Calculated properties

We ran r²SCAN+rVV10 on Ba2ThBe2As4 (space group C2/m) and found that its me* (DOS) is 0.39 mₑ, its Nc at 300 K is 6.2e+18 cm⁻³, its E_CB2 − E_CB1 is 1.24 eV, its valence-band hole effective mass is 0.51 mₑ, its density-of-states mass md* for holes is 1.3 mₑ and its effective density of states at the valence band edge at 300 K is 3.7e+19 cm⁻³.